amorphous Al57Si33Y10 oxide by r2SCAN+rVV10 (remark: a learned potential made the glass) → harmonic specific heat at 100 K 0.235 J/g·K, harmonic specific heat at 150 K 0.384 J/g·K, harmonic specific heat at 200 K 0.512 J/g·K, harmonic specific heat at 250 K 0.618 J/g·K, harmonic specific heat at 300 K 0.703 J/g·K, harmonic specific heat at 400 K 0.825 J/g·K
amorphous Si89Zr11 oxynitride with 76% N by r2SCAN+rVV10 (remark: a learned potential made the glass) → harmonic specific heat at 100 K 0.170 J/g·K, harmonic specific heat at 150 K 0.305 J/g·K, harmonic specific heat at 200 K 0.429 J/g·K, harmonic specific heat at 250 K 0.537 J/g·K, harmonic specific heat at 300 K 0.628 J/g·K, harmonic specific heat at 400 K 0.764 J/g·K
a-B0.19C0.61N0.08H0.12 (2.647 g/cc) by r2SCAN+rVV10 (remark: a learned potential made the glass; the glass is under strong stress) → harmonic specific heat at 100 K 0.113 J/g·K, harmonic specific heat at 150 K 0.264 J/g·K, harmonic specific heat at 200 K 0.442 J/g·K, harmonic specific heat at 250 K 0.627 J/g·K, harmonic specific heat at 300 K 0.808 J/g·K, harmonic specific heat at 400 K 1.13 J/g·K
a-Al0.75Y0.25O1.5 by r2SCAN+rVV10 (remark: a learned potential made the glass) → harmonic specific heat at 500 K 0.799 J/g·K, harmonic specific heat at 600 K 0.837 J/g·K
a-Si0.34C0.52H0.14 (2.204 g/cc) by r2SCAN+rVV10 (remark: a learned potential made the glass) → harmonic specific heat at 500 K 1.14 J/g·K, harmonic specific heat at 600 K 1.23 J/g·K
amorphous Co59Fe31B10 by r2SCAN (remark: a learned potential made the glass) → harmonic specific heat at 500 K 0.449 J/g·K, harmonic specific heat at 600 K 0.455 J/g·K
Co57P25Ta18 metallic glass by r2SCAN (remark: a learned potential made the glass) → harmonic specific heat at 500 K 0.324 J/g·K, harmonic specific heat at 600 K 0.328 J/g·K
Fe78B13Cr9 metallic glass by r2SCAN (remark: a learned potential made the glass) → harmonic specific heat at 500 K 0.477 J/g·K, harmonic specific heat at 600 K 0.483 J/g·K
a-In2O3-ZnO-ZrO2 (18.2 mol% ZnO and 16.5 mol% ZrO2, balance In2O3) by r2SCAN+rVV10 (remark: a learned potential made the glass) → harmonic specific heat at 500 K 0.434 J/g·K, harmonic specific heat at 600 K 0.446 J/g·K
amorphous Co61Cr26Zr13 by r2SCAN (remark: a learned potential made the glass) → harmonic specific heat at 500 K 0.396 J/g·K, harmonic specific heat at 600 K 0.399 J/g·K
amorphous La44Ti26Ca24W6 by r2SCAN (remark: a learned potential made the glass; the alloy has partly unmixed) → harmonic specific heat at 100 K 0.211 J/g·K, harmonic specific heat at 150 K 0.237 J/g·K, harmonic specific heat at 200 K 0.248 J/g·K, harmonic specific heat at 250 K 0.254 J/g·K, harmonic specific heat at 300 K 0.257 J/g·K, harmonic specific heat at 400 K 0.260 J/g·K
amorphous Nb2O5/ZrO2/Ga2O3-doped TiO2 (9.8 mol% Nb2O5, 8 mol% ZrO2 and 5.2 mol% Ga2O3) by r2SCAN+rVV10 (remark: a learned potential made the glass) → harmonic specific heat at 100 K 0.219 J/g·K, harmonic specific heat at 150 K 0.352 J/g·K, harmonic specific heat at 200 K 0.457 J/g·K, harmonic specific heat at 250 K 0.537 J/g·K, harmonic specific heat at 300 K 0.595 J/g·K, harmonic specific heat at 400 K 0.672 J/g·K